Simulation summary

Ag₃Mg₅ [Amm2] was studied in PET-OMat-S (machine-learned potential), where its lowest ω_opt(Γ) (< 0 if imaginary) equals 56.53 cm-1.
Within PBE, a two-dimensional structure of MoSe₂ (uniaxial ε = +1% along the shortest lattice translation) is found to have a lowest ω_opt(Γ) (< 0 if imaginary) of 161.3 cm-1.
Within r²SCAN, In2AsSb [P-4m2] (at 4.5 GPa) is found to have a lowest ω_opt(Γ) (< 0 if imaginary) of 35.43 cm-1.
PbGeC₂ [P-4m2] was studied in PBEsol, where its lowest ω_opt(Γ) (< 0 if imaginary) equals 133.9 cm-1.